First-principles data

Crystal; Space group; Case; Method; Result
Li2HfPd2 intermetallic; I4/mmm; -; r2SCAN; "Drude plasma frequency 4.79 eV; RMS Fermi velocity 5.66 ×10⁵ m/s; interconnect figure of merit ρλ 13.0 ×10⁻¹⁶ Ω m²; ħω_p,min 4.30 eV; largest principal plasma frequency 5.02 eV; ρ × λ (best axis) 12.7 ×10⁻¹⁶ Ω m²"
CaFeAl9 intermetallic; P63/mmc; -; r2SCAN; "single-crystal elastic constant C11 90.7 GPa; single-crystal elastic constant C12 69.4 GPa; single-crystal elastic constant C13 61.9 GPa; single-crystal elastic constant C33 169 GPa; single-crystal elastic constant C44 57.8 GPa"
VMn2Zn intermetallic; P4/mmm; -; r2SCAN; "lightness (L*) 76; redness (a*) 0.00; CIELAB b* -2; CIELAB chroma C* 2"
NbTeI3; P2/c; -; r²SCAN+rVV10; single-crystal elastic constant C46 -1.3 GPa
Tl3Cu4USe6; P21/c; -; r2SCAN; "Cu–Se nearest-neighbor distance 2.43 Å; U–Se nearest-neighbor distance 2.75 Å; Tl–Se nearest-neighbor distance 3.03 Å"
Rb2CaThO4; P2/m; -; r2SCAN; "average QTAIM charge of Rb 0.81 e; average QTAIM charge of Ca 1.56 e; average QTAIM charge of Th 2.61 e; average QTAIM charge of O -1.45 e"
copper manganese iridium sulfide (CuMnIrS4); Imma; -; r2SCAN; magnetic moment 0.43 μB per atom
FeRh2Se4; Cm; -; r2SCAN; "B/G 2.31; speed of longitudinal sound waves 4.42 km s⁻¹; transverse speed of sound 2.31 km s⁻¹; Debye sound velocity vD 2.59 km s⁻¹; Debye temperature 292 K; minimum lattice thermal conductivity 0.72 W m-1 K-1"
barium samarium indium selenide (Ba2SmInSe5); Cmc21; -; r²SCAN+rVV10; E(VB) − E(VB−1) 0.00 eV
yttrium scandium nickel antimonide (YScNi2Sb2); Pm; -; r2SCAN; "hole mass 13° off [10−1] 0.37 m0; hole mass transverse to that direction 0.38 m0"
Sm3SbO7; Cmcm; -; r2SCAN; "Vzz(Sb) 14.0 ×10²¹ V/m²; (Vxx − Vyy)/Vzz at the Sb site 0.31; absolute value of the nuclear quadrupole coupling constant of antimony 184 MHz; highest-frequency Sb NQR line 54.3 MHz"
Fe3Ni2 intermetallic; R-3m; -; r2SCAN; "imaginary part of the dielectric constant due to interband transitions at 0.5 eV 39; imaginary part of the dielectric constant due to interband transitions at 0.75 eV 21; imaginary part of the dielectric constant due to interband transitions at 1 eV 18; imaginary part of the dielectric constant due to interband transitions at 1.25 eV 19; imaginary part of the dielectric constant due to interband transitions at 1.5 eV 25; imaginary part of the dielectric constant due to interband transitions at 2 eV 19"
Rb3Y(BO3)2; P-3m1; -; HSE06; "theoretical smallest direct gap 4.36 eV; theoretical band-gap energy (incl. SOC) 4.36 eV"
CsTcF8; P4/nmm; -; HSE06; theoretical energy band gap 2.62 eV
Sr2Au6ZnSn; C2/m; -; r2SCAN; "absolute value of the nuclear quadrupole coupling constant of zinc 18.2 MHz; highest-frequency Zn NQR line 5.34 MHz; Vzz(Sn) -10.8 ×10²¹ V/m²; (Vxx − Vyy)/Vzz at the Sn site 0.22"
sodium zirconium osmium oxide (Na2ZrOsO6); Fm-3m; -; r2SCAN; "Os–O nearest-neighbor distance 1.90 Å; Zr–O nearest-neighbor distance 2.06 Å; Na–O nearest-neighbor distance 2.80 Å"
Sr2RhAuIn4; Amm2; -; r2SCAN; "average Bader volume per Sr atom 19.8 Å³; average Bader volume per Rh atom 25.0 Å³; average Bader volume per Au atom 28.4 Å³; average Bader volume per In atom 26.7 Å³"
Fe3VSb2P6O24; P1; -; r²SCAN+U; "electron density-of-states effective mass 21 m0; Nc at room temperature 2.5e+21 cm^-3; splitting between the lowest CB and the next like-spin CB 0.04 eV; energy offset to the CBM of the other spin channel 0.03 eV; mh 38 m0; density of states effective mass of holes 12 m0"
scandium iron nickel germanide (ScFeNiGe2); I-4m2; -; r2SCAN; site-averaged Fe spin moment (incl. induced contributions) 2.83 μ_B
Ba3In2Sn2 intermetallic; Immm; -; r2SCAN; "average QTAIM charge of Ba 1.22 e; average QTAIM charge of In -0.55 e; average QTAIM charge of Sn -1.28 e"
thallium nickel neptunium sulfide (Tl2Ni2NpS4); C2/m; -; r2SCAN; "magnitude of the Ni spin magnetic moment with spin-orbit coupling 0.82 μ_B; magnitude of the Np spin magnetic moment with spin-orbit coupling 2.85 μ_B"
Cs2LiGaF6; P-3m1; -; HSE06; theoretical energy band gap 8.81 eV
potassium strontium boride (KSrB12); Fm-3m; -; r2SCAN; "3p-projected electron count per K site in the occupied bands 6.0; centre of gravity of the occupied K 3p states with respect to the Fermi energy -12.71 eV; 2p-projected electron count per B site in the occupied bands 2.5; centre of gravity of the occupied B 2p states with respect to the Fermi energy -3.66 eV"
MnBiSbO6; P-31c; 121Sb Mössbauer spectroscopy; r2SCAN; "Sb Mössbauer isomer shift with respect to InSb 7.69 mm/s; Sb Mössbauer quadrupole coupling constant e²qQ -2.01 mm/s; Vzz(Sb) 4.59 ×10²¹ V/m²; (Vxx − Vyy)/Vzz at the Sb site 0.02"